Relaxed structures from a DFT study of As on Si's site next to C on O's site in SiO2 (P3221)

They can include metastable forms and reference structures, such as a clean host or a free molecule. Learned potentials proposed many of the starting structures, and made any amorphous part.

A periodic cell (AsCO95Si47, net moment 1 μB), relaxed in HSE06:
144
Lattice="-12.4556 4.3147 0 -2.4911 -12.9442 0 7.4733 4.3147 10.9336" pbc="T T T"
Si -3.718 -6.344 0.027
Si -6.202 -2.047 0.01
Si -8.661 -6.387 0.059
As -13.492 -7.486 0.443
C -2.407 -10.476 0.457
O -7.175 -6.19 0.654
O -2.254 -6.141 0.669
O -9.702 -1.861 0.69
O -4.765 -1.776 0.676
O -7.297 2.572 0.694
O -12.139 -6.362 0.805
O -12.295 2.5 0.83
O -5.09 -10.112 0.862
O -2.313 -2.624 1.006
O -4.9 1.669 1.02
O -9.774 1.867 1.007
O -12.21 -2.521 1.076
O -4.714 -6.843 1.194
O -7.226 -2.502 1.172
O -9.594 -6.831 1.294
Si -3.805 -10.602 1.684
Si -1.166 -6.555 1.789
Si -8.671 -2.286 1.85
Si -3.671 -2.226 1.768
Si -6.252 2.048 1.8
Si -11.123 2.062 1.848
Si -6.16 -6.569 1.854
Si -11.051 -6.663 1.958
O -1.59 0.868 2.327
O -1.598 -7.903 2.55
O -11.508 0.656 2.533
O -6.788 0.718 2.524
O -6.648 -7.883 2.647
O -9.154 -3.645 2.564
O -4.18 -3.515 2.579
O -11.429 -8.031 2.735
O -3.406 -0.998 2.775
O -3.548 -9.636 2.941
O -1.028 -5.36 2.865
O -6.058 -5.338 2.893
O -6.007 3.202 2.893
O -11.031 -5.438 3.008
O -8.596 -1.124 2.966
O 1.545 -1.146 3.008
Si -2.475 0.114 3.472
Si -2.563 -8.582 3.64
Si -5.127 -4.261 3.645
Si -0.063 -4.308 3.61
Si -7.617 -8.652 3.682
Si -10.084 -4.332 3.691
Si -7.671 -0.005 3.658
Si -9.987 4.254 3.769
O -3.522 -7.473 4.287
O -0.964 -3.149 4.268
O -3.452 1.129 4.264
O -8.61 -7.596 4.39
O -11.023 -3.238 4.407
O -6.076 -3.194 4.386
O -8.613 1.071 4.393
O 1.512 1.096 4.363
O -1.49 -0.594 4.54
O -4.191 -4.98 4.744
O -6.692 -0.67 4.75
O -1.667 -9.326 4.756
O -9.138 -5.035 4.791
O 0.795 -5.033 4.763
O -4.257 3.551 4.827
O -9.152 3.561 4.965
Si -1.114 -1.948 5.332
Si -3.676 -6.345 5.416
Si -8.692 -6.415 5.487
Si 1.292 -6.374 5.497
Si -6.192 -2.014 5.478
Si -3.723 2.171 5.472
Si 1.303 2.254 5.47
Si -8.712 2.141 5.595
O -7.24 -6.188 6.137
O -2.241 -6.111 6.098
O 0.262 -1.702 6.134
O -9.738 -1.787 6.193
O -4.768 -1.706 6.157
O -2.338 2.451 6.24
O 2.692 2.533 6.238
O -2.251 -2.358 6.391
O -7.305 2.26 6.36
O -4.723 -6.878 6.515
O -4.797 1.591 6.546
O 0.192 1.773 6.533
O 0.233 -6.796 6.64
O -7.24 -2.46 6.617
O -7.263 6.115 6.629
O 2.642 -2.657 6.662
Si -6.14 -6.619 7.228
Si -3.638 -2.217 7.186
Si -1.233 -6.568 7.266
Si -8.671 -2.241 7.312
Si 1.229 -2.246 7.308
Si -1.205 2.011 7.297
Si 3.774 2.076 7.342
Si -6.139 1.881 7.408
O -4.049 -3.673 7.757
O -1.696 -7.946 7.961
O -9.12 -3.625 8
O 0.607 -3.563 7.984
O -1.615 0.64 8.036
O -4.099 4.973 7.968
O 3.297 0.721 8.07
O -5.976 -5.422 8.292
O -6.548 0.59 8.32
O -1.234 -5.392 8.367
O 3.864 -5.397 8.432
O -3.472 -1.168 8.396
O 1.428 -1.098 8.422
O -5.931 3.143 8.392
O -1.054 3.182 8.393
O 3.925 3.249 8.443
Si -4.977 -4.318 8.905
Si 2.42 -8.626 9.135
Si -0.306 -4.296 9.087
Si -2.582 -0.049 9.132
Si -5.019 4.273 9.087
Si -0.128 4.297 9.086
Si 2.333 0.014 9.154
Si 4.733 -4.338 9.263
O -5.835 -3.141 9.602
O 3.806 -3.118 9.766
O -3.544 1.068 9.783
O 1.361 1.105 9.83
O -5.945 5.383 9.796
O -1.067 5.398 9.784
O 1.559 -7.494 9.882
O -1.215 -3.213 9.851
O -4.074 -5.007 10.056
O 0.618 -5.045 10.159
O -4.076 3.605 10.206
O 0.793 3.625 10.224
O 5.862 3.581 10.209
O -1.694 -0.701 10.315
O 3.239 -0.646 10.317
O 5.277 -5.068 10.627
Si 1.153 -6.343 10.927
Si -3.648 2.222 10.906
Si 6.295 2.2 10.922
Si -1.197 6.594 10.85

A periodic cell (AsCO95Si47, charge -1), relaxed in HSE06:
144
Lattice="-12.4556 4.3147 0 -2.4911 -12.9442 0 7.4733 4.3147 10.9336" pbc="T T T"
Si -6.301 -10.654 0.034
Si -6.213 -2.033 0.016
Si -8.659 -6.395 0.075
C -2.47 -10.447 0.434
As -13.641 -7.387 0.423
O -7.166 -6.175 0.648
O -12.079 -6.395 0.698
O -2.266 -6.121 0.661
O -9.72 -1.87 0.691
O -4.782 -1.766 0.692
O -7.335 2.618 0.712
O 0.134 -1.854 0.842
O -4.967 1.639 0.948
O -5.169 -10.131 1.018
O -2.339 -2.643 0.983
O -9.793 1.868 0.99
O -12.228 -2.531 1.065
O -4.714 -6.86 1.16
O -7.24 -2.503 1.168
O -9.566 -6.83 1.327
Si -3.754 -10.596 1.672
Si -6.147 -6.57 1.839
Si -1.187 -6.567 1.778
Si -8.686 -2.297 1.847
Si -3.67 -2.213 1.769
Si -6.273 2.05 1.777
Si -11.132 2.06 1.846
Si -11.077 -6.665 1.898
O -1.525 0.859 2.343
O -11.484 0.644 2.537
O -6.827 0.723 2.498
O -6.655 -7.864 2.647
O -1.627 -7.893 2.559
O -9.162 -3.66 2.553
O -4.175 -3.491 2.599
O -11.444 -8.022 2.715
O -1.023 -5.36 2.845
O -3.376 -0.983 2.758
O -6.025 -5.339 2.878
O -5.974 3.179 2.883
O -3.607 -9.635 2.988
O -11.059 -5.443 2.972
O 1.536 -1.154 3.007
O -8.608 -1.139 2.967
Si -2.429 0.122 3.459
Si -2.588 -8.601 3.638
Si -0.051 -4.324 3.599
Si -7.678 -0.013 3.645
Si -7.6 -8.665 3.677
Si -10.098 -4.365 3.666
Si -5.116 -4.261 3.65
Si -9.992 4.26 3.746
O -3.506 -7.47 4.322
O -0.942 -3.162 4.265
O -3.421 1.118 4.263
O -8.606 -7.641 4.414
O -11.01 -3.264 4.411
O -6.084 -3.213 4.395
O -8.62 1.047 4.4
O 1.511 1.078 4.388
O -1.476 -0.609 4.545
O -4.174 -4.974 4.745
O -6.668 -0.677 4.71
O -1.662 -9.329 4.75
O -9.139 -5.075 4.751
O 0.799 -5.062 4.751
O -4.224 3.546 4.813
O -9.141 3.554 4.93
Si -1.102 -1.962 5.33
Si -3.662 -6.335 5.434
Si -8.688 -6.435 5.481
Si 1.304 -6.395 5.494
Si -6.185 -2.013 5.468
Si -3.701 2.163 5.459
Si 1.307 2.257 5.468
Si -8.705 2.145 5.578
O -7.236 -6.191 6.127
O -2.232 -6.086 6.126
O -4.753 -1.713 6.134
O 0.267 -1.712 6.145
O -9.735 -1.79 6.195
O 2.698 2.542 6.235
O -7.289 2.272 6.324
O -2.329 2.447 6.254
O -2.243 -2.384 6.377
O -4.717 -6.848 6.535
O -4.79 1.587 6.52
O 0.239 -6.814 6.633
O -7.237 -2.429 6.608
O 0.205 1.787 6.551
O -7.257 6.129 6.637
O 2.655 -2.637 6.658
Si -6.138 -6.587 7.239
Si -3.631 -2.234 7.171
Si -1.216 -6.564 7.276
Si -8.658 -2.21 7.326
Si 1.247 -2.233 7.316
Si -1.194 2.017 7.31
Si 3.781 2.109 7.348
Si -6.133 1.881 7.382
O -4.039 -3.687 7.737
O -1.692 -7.94 7.969
O -9.094 -3.603 8.004
O 0.636 -3.545 8.011
O -4.086 5 7.981
O -1.596 0.648 8.057
O 3.311 0.761 8.096
O -5.997 -5.382 8.288
O -6.545 0.605 8.292
O -5.915 3.157 8.348
O -1.18 -5.399 8.386
O 3.864 -5.35 8.418
O -3.45 -1.168 8.364
O 1.444 -1.067 8.411
O -1.054 3.197 8.401
O 3.929 3.303 8.424
Si -5 -4.265 8.91
Si 2.446 -8.599 9.141
Si -0.266 -4.295 9.113
Si -2.577 -0.062 9.131
Si -5.013 4.271 9.074
Si -0.131 4.314 9.094
Si 2.337 0.043 9.162
Si 4.738 -4.302 9.276
O -5.817 -3.061 9.552
O 3.804 -3.027 9.677
O -3.544 1.052 9.779
O 1.35 1.132 9.821
O -5.953 5.356 9.796
O -1.062 5.42 9.786
O 1.604 -7.47 9.907
O -1.197 -3.228 9.871
O -4.096 -4.992 10.039
O 0.67 -5.03 10.182
O 5.859 3.546 10.188
O -4.076 3.585 10.187
O 0.781 3.642 10.239
O -1.694 -0.717 10.313
O 3.218 -0.607 10.347
O 5.235 -4.906 10.679
Si -1.219 6.627 10.843
Si 3.752 -2.016 10.932
Si -3.662 2.204 10.899
Si 6.284 2.18 10.915

A periodic cell (AsCO95Si47, net moment 1 μB), relaxed in DD-r2SCAN (41.7% exact exchange):
144
Lattice="-12.2604 4.2471 0 -2.4521 -12.7414 0 7.3562 4.2471 10.7833" pbc="T T T"
Si -8.497 -6.245 0.046
Si -3.619 -6.221 0.017
Si -6.065 -1.982 0.004
As -13.241 -7.354 0.443
C -2.31 -10.272 0.494
O -7.002 -6.074 0.591
O -2.153 -6.03 0.626
O -9.484 -1.81 0.638
O -4.617 -1.737 0.624
O -7.087 2.513 0.628
O -4.946 -9.912 0.792
O -11.873 -6.282 0.769
O -12.023 2.454 0.755
O -2.202 -2.595 1.023
O -9.53 1.851 1.043
O -11.949 -2.482 1.092
O -4.732 1.635 1.078
O -4.581 -6.723 1.195
O -7.047 -2.441 1.184
O -9.366 -6.714 1.302
Si -3.726 -10.423 1.669
Si -3.575 -2.214 1.738
Si -6.038 -6.48 1.809
Si -1.112 -6.47 1.762
Si -8.503 -2.257 1.816
Si -10.908 2.019 1.817
Si -6.116 1.988 1.783
Si -10.824 -6.579 1.94
O -1.574 0.842 2.257
O -6.554 -7.801 2.543
O -1.579 -7.818 2.474
O -9.009 -3.617 2.482
O -4.125 -3.505 2.492
O -11.322 0.619 2.465
O -6.688 0.664 2.459
O -11.22 -7.947 2.677
O -3.34 -1.025 2.776
O -5.979 -5.293 2.884
O -1.004 -5.314 2.865
O -5.936 3.118 2.897
O -3.515 -9.507 2.954
O -10.846 -5.385 3.005
O -8.476 -1.137 2.96
O 1.511 -1.145 2.99
Si -2.437 0.121 3.421
Si -7.505 -8.507 3.621
Si -2.535 -8.429 3.593
Si -9.921 -4.25 3.638
Si -5.067 -4.186 3.586
Si -0.06 -4.231 3.561
Si -7.572 0.004 3.612
Si -9.832 4.197 3.715
O -3.473 -7.286 4.179
O -0.955 -3.055 4.165
O 1.496 1.141 4.243
O -3.411 1.153 4.166
O -8.471 -7.42 4.289
O -10.847 -3.134 4.307
O -6 -3.086 4.27
O -8.5 1.11 4.291
O -1.458 -0.529 4.513
O -1.649 -9.119 4.733
O 0.792 -4.895 4.739
O -4.144 -4.842 4.718
O -6.618 -0.608 4.74
O -8.981 -4.896 4.761
O -4.182 3.547 4.78
O -9.031 3.55 4.943
Si -3.584 -6.2 5.335
Si -1.062 -1.89 5.257
Si -8.513 -6.277 5.41
Si 1.31 -6.239 5.424
Si -6.075 -1.956 5.399
Si -3.627 2.173 5.385
Si 1.323 2.256 5.384
Si -8.552 2.135 5.519
O -7.049 -6.081 6.012
O -2.133 -5.993 5.96
O -4.634 -1.67 6.019
O 0.33 -1.687 6.016
O -9.514 -1.75 6.079
O -2.221 2.427 6.098
O 2.729 2.51 6.1
O -7.125 2.237 6.217
O -2.151 -2.314 6.343
O -4.567 -6.758 6.463
O -4.649 1.585 6.483
O 0.27 1.744 6.474
O 0.293 -6.678 6.582
O 2.669 -2.621 6.617
O -7.058 -2.436 6.564
O -7.075 6.031 6.571
Si -5.999 -6.534 7.126
Si -3.555 -2.186 7.082
Si -1.185 -6.473 7.152
Si -8.498 -2.229 7.218
Si 1.241 -2.237 7.214
Si -1.143 1.961 7.183
Si 3.751 2.029 7.233
Si -6.01 1.841 7.297
O -3.996 -3.63 7.621
O -1.677 -7.849 7.801
O -4.024 4.851 7.813
O -8.983 -3.609 7.857
O 0.602 -3.552 7.851
O -1.588 0.591 7.874
O 3.238 0.674 7.906
O -5.876 -5.376 8.219
O -6.439 0.546 8.16
O -1.237 -5.333 8.273
O -3.436 -1.163 8.303
O 1.39 -1.112 8.341
O -5.848 3.071 8.309
O -1.034 3.092 8.308
O 3.812 -5.361 8.364
O 3.854 3.161 8.363
Si -4.896 -4.25 8.785
Si -0.128 4.234 8.949
Si 2.365 -8.482 9.011
Si -0.331 -4.218 8.962
Si -2.551 -0.03 8.996
Si 2.293 0.016 9.019
Si -4.949 4.22 8.952
Si 4.679 -4.276 9.141
O -5.752 -3.084 9.471
O 3.765 -3.046 9.608
O -3.485 1.121 9.595
O -1.061 5.345 9.606
O -5.863 5.365 9.589
O 1.508 -7.323 9.693
O -1.218 -3.094 9.661
O 1.343 1.128 9.662
O -3.986 -4.886 9.941
O 0.544 -4.923 10.085
O -4.031 3.611 10.109
O 0.795 3.62 10.103
O 5.751 3.581 10.121
O -1.681 -0.63 10.203
O 3.203 -0.6 10.186
O 5.246 -4.939 10.508
Si -3.559 2.228 10.75
Si -1.13 6.51 10.695
Si 1.151 -6.213 10.78
Si 6.228 2.194 10.759

A periodic cell (AsCO95Si47, charge -1), relaxed in DD-r2SCAN (41.7% exact exchange):
144
Lattice="-12.2604 4.2471 0 -2.4521 -12.7414 0 7.3562 4.2471 10.7833" pbc="T T T"
Si -6.19 -10.452 0.044
Si -6.079 -1.971 0.013
Si -8.507 -6.257 0.06
As -13.381 -7.261 0.418
C -2.369 -10.249 0.476
O -7.004 -6.069 0.584
O -2.171 -6.011 0.622
O -9.506 -1.823 0.639
O -4.634 -1.732 0.638
O -7.114 2.554 0.634
O -11.823 -6.318 0.66
O -12.042 2.408 0.762
O -5.026 -9.902 0.948
O -2.223 -2.616 1.015
O -4.79 1.591 1.026
O -9.54 1.86 1.04
O -11.973 -2.496 1.083
O -4.589 -6.737 1.169
O -7.064 -2.439 1.187
O -9.352 -6.718 1.332
Si -3.676 -10.424 1.654
Si -3.579 -2.209 1.742
Si -6.037 -6.485 1.797
Si -1.138 -6.482 1.753
Si -8.524 -2.27 1.815
Si -10.915 2.017 1.819
Si -6.14 1.984 1.763
Si -10.859 -6.585 1.879
O -1.533 0.826 2.261
O -6.739 0.666 2.431
O -6.573 -7.786 2.547
O -1.614 -7.804 2.491
O -9.021 -3.635 2.472
O -4.131 -3.492 2.506
O -11.296 0.606 2.474
O -11.244 -7.941 2.657
O -1.002 -5.312 2.846
O -3.322 -1.021 2.772
O -5.967 -5.296 2.871
O -5.915 3.091 2.893
O -3.56 -9.529 3.004
O -10.883 -5.391 2.964
O -8.497 -1.155 2.965
O 1.493 -1.151 2.994
Si -2.402 0.125 3.408
Si -7.499 -8.524 3.62
Si -2.564 -8.455 3.594
Si -9.944 -4.283 3.612
Si -5.067 -4.191 3.59
Si -0.05 -4.246 3.553
Si -7.589 -0.006 3.6
Si -9.845 4.204 3.696
O -3.479 -7.299 4.209
O -0.935 -3.063 4.16
O -3.389 1.14 4.164
O -8.478 -7.468 4.319
O -10.845 -3.159 4.306
O -6.013 -3.105 4.279
O -8.516 1.086 4.298
O 1.488 1.126 4.273
O -1.447 -0.54 4.517
O -1.648 -9.118 4.737
O -8.997 -4.938 4.725
O 0.788 -4.923 4.734
O -4.139 -4.847 4.716
O -6.602 -0.614 4.701
O -4.159 3.538 4.769
O -9.027 3.544 4.913
Si -3.583 -6.202 5.348
Si -1.053 -1.901 5.253
Si -8.519 -6.297 5.409
Si 1.313 -6.263 5.421
Si -6.073 -1.954 5.39
Si -3.611 2.162 5.375
Si 1.322 2.261 5.389
Si -8.553 2.138 5.505
O -7.053 -6.082 6.004
O -2.133 -5.985 5.976
O -4.626 -1.679 5.999
O 0.33 -1.697 6.027
O -9.518 -1.761 6.082
O -2.218 2.418 6.112
O 2.731 2.521 6.103
O -7.117 2.244 6.184
O -2.148 -2.338 6.327
O -4.57 -6.737 6.483
O -4.647 1.578 6.461
O 0.279 1.759 6.497
O 0.291 -6.701 6.576
O 2.676 -2.605 6.615
O -7.06 -2.405 6.557
O -7.075 6.047 6.588
Si -6.006 -6.505 7.137
Si -3.552 -2.204 7.066
Si -1.179 -6.474 7.159
Si -8.49 -2.202 7.234
Si 1.252 -2.228 7.224
Si -1.139 1.964 7.199
Si 3.752 2.065 7.246
Si -6.01 1.838 7.272
O -3.987 -3.649 7.598
O -1.682 -7.844 7.811
O -4.021 4.876 7.825
O -8.956 -3.591 7.869
O 0.624 -3.537 7.879
O -1.574 0.595 7.895
O 3.244 0.716 7.936
O -6.445 0.557 8.134
O -5.9 -5.34 8.216
O -1.2 -5.337 8.281
O -3.419 -1.169 8.274
O 1.401 -1.085 8.334
O -5.841 3.078 8.271
O -1.042 3.103 8.319
O 3.802 -5.314 8.351
O 3.851 3.219 8.351
Si -4.918 -4.202 8.786
Si -4.951 4.216 8.942
Si 2.389 -8.455 9.025
Si -0.308 -4.22 8.984
Si -2.553 -0.046 8.996
Si 2.29 0.042 9.031
Si -0.138 4.247 8.96
Si 4.676 -4.242 9.153
O -5.733 -3.007 9.414
O 3.757 -2.967 9.533
O -3.493 1.104 9.59
O -5.881 5.336 9.592
O -1.067 5.359 9.615
O 1.561 -7.29 9.722
O -1.216 -3.107 9.675
O 1.325 1.148 9.662
O -4.006 -4.875 9.923
O 0.567 -4.915 10.11
O 5.74 3.544 10.112
O -4.039 3.59 10.095
O 0.781 3.632 10.117
O -1.689 -0.645 10.206
O 3.178 -0.567 10.215
O 5.202 -4.794 10.55
Si -3.579 2.207 10.745
Si -1.151 6.54 10.69
Si 3.727 -1.964 10.78
Si 6.215 2.17 10.759

A periodic cell (AsCO95Si47, net moment 1 μB), relaxed in r2SCAN:
144
Lattice="-12.2978 4.2601 0 -2.4596 -12.7802 0 7.3787 4.2601 10.8319" pbc="T T T"
Si -8.517 -6.251 0.039
Si -3.622 -6.233 0.016
Si -6.072 -1.978 0.002
C -2.309 -10.288 0.518
As -13.279 -7.38 0.457
O -6.998 -6.08 0.564
O -2.132 -6.042 0.606
O -9.487 -1.797 0.619
O -4.598 -1.738 0.604
O -7.078 2.524 0.611
O -11.879 -6.279 0.747
O -12.023 2.476 0.719
O -4.946 -9.921 0.78
O -2.172 -2.613 1.056
O -11.957 -2.502 1.125
O -4.718 1.622 1.109
O -9.526 1.835 1.076
O -4.571 -6.749 1.219
O -7.041 -2.453 1.209
O -9.362 -6.743 1.324
Si -3.737 -10.459 1.684
Si -3.576 -2.237 1.748
Si -6.054 -6.509 1.812
Si -1.11 -6.504 1.773
Si -8.522 -2.27 1.822
Si -10.935 2.014 1.82
Si -6.128 1.978 1.795
Si -10.844 -6.607 1.945
O -1.585 0.82 2.253
O -6.71 0.63 2.449
O -6.58 -7.856 2.525
O -1.592 -7.874 2.465
O -9.037 -3.654 2.468
O -4.138 -3.554 2.477
O -11.373 0.598 2.453
O -11.245 -8.001 2.669
O -3.373 -1.05 2.82
O -1.034 -5.352 2.905
O -6.026 -5.328 2.918
O -5.979 3.104 2.94
O -3.557 -9.556 3.005
O -10.889 -5.421 3.043
O -8.525 -1.159 2.997
O 1.491 -1.157 3.013
Si -2.459 0.12 3.444
Si -7.54 -8.533 3.636
Si -2.56 -8.454 3.614
Si -5.096 -4.201 3.601
Si -0.079 -4.243 3.58
Si -7.608 0.003 3.631
Si -9.955 -4.26 3.653
Si -9.871 4.213 3.726
O -3.506 -7.285 4.176
O -0.99 -3.05 4.166
O -3.45 1.173 4.167
O 1.483 1.168 4.229
O -8.517 -7.422 4.285
O -10.9 -3.124 4.301
O -6.04 -3.073 4.259
O -8.55 1.135 4.284
O -1.471 -0.505 4.566
O -1.662 -9.117 4.783
O -9.003 -4.876 4.806
O 0.792 -4.877 4.782
O -4.168 -4.829 4.766
O -6.648 -0.581 4.791
O -4.195 3.59 4.823
O -9.071 3.588 4.985
Si -1.064 -1.891 5.29
Si -8.528 -6.283 5.433
Si -3.589 -6.206 5.362
Si 1.322 -6.246 5.445
Si -6.088 -1.953 5.423
Si -3.629 2.195 5.411
Si 1.335 2.273 5.405
Si -8.574 2.153 5.54
O -7.037 -6.094 6.013
O -2.111 -5.997 5.963
O -4.621 -1.667 6.021
O 0.359 -1.692 6.023
O -9.514 -1.745 6.081
O -2.193 2.45 6.097
O 2.769 2.528 6.1
O -7.118 2.26 6.213
O -2.131 -2.339 6.41
O -4.548 -6.791 6.52
O -4.632 1.59 6.539
O 0.304 1.731 6.524
O 0.321 -6.705 6.631
O -7.051 -2.46 6.615
O -7.064 6.043 6.623
O 2.707 -2.642 6.668
Si -3.566 -2.202 7.12
Si -6.009 -6.571 7.16
Si -1.182 -6.501 7.182
Si -8.517 -2.251 7.248
Si 1.253 -2.26 7.246
Si -1.137 1.955 7.212
Si -6.025 1.844 7.328
Si 3.771 2.025 7.263
O -4.023 -3.665 7.642
O -1.683 -7.901 7.809
O -4.039 4.828 7.824
O -9.017 -3.651 7.868
O 0.607 -3.598 7.865
O -1.602 0.564 7.882
O 3.246 0.646 7.914
O -6.462 0.522 8.175
O -5.918 -5.42 8.285
O -1.264 -5.368 8.33
O 3.801 -5.401 8.424
O -3.479 -1.179 8.365
O 1.373 -1.136 8.4
O -5.9 3.069 8.373
O -1.051 3.078 8.368
O 3.84 3.152 8.422
Si -4.93 -4.268 8.831
Si 2.354 -8.506 9.05
Si -0.347 -4.23 9.001
Si -2.575 -0.027 9.034
Si -4.981 4.236 8.993
Si -0.133 4.244 8.987
Si 2.292 0.014 9.056
Si 4.682 -4.292 9.179
O -5.802 -3.08 9.496
O 3.759 -3.045 9.633
O -3.517 1.149 9.617
O -5.906 5.409 9.6
O -1.085 5.37 9.628
O 1.482 -7.321 9.703
O -1.246 -3.076 9.673
O 1.33 1.146 9.684
O -3.999 -4.881 10.007
O 0.526 -4.905 10.165
O 3.216 -0.578 10.246
O 5.754 3.625 10.193
O -4.059 3.653 10.183
O 0.805 3.66 10.165
O -1.693 -0.6 10.268
O 5.269 -4.933 10.571
Si -1.124 6.531 10.745
Si 1.152 -6.219 10.83
Si -3.566 2.249 10.802
Si 6.254 2.216 10.803
